{"compound": "triclinic CaSn2F6 (010) surface", "space_group": "P-1", "system": "F termination above SnF, from the bulk band edges", "method": "HSE06 hybrid DFT", "ionization potential (IP) [eV]": 6.57}
{"compound": "orthorhombic Ba4Ru3O10 (010) surface", "space_group": "Cmce", "system": "O termination above Ba and RuO, from the bulk band edges", "method": "r2SCAN meta-GGA", "ionization potential (IP) [eV]": 2.43}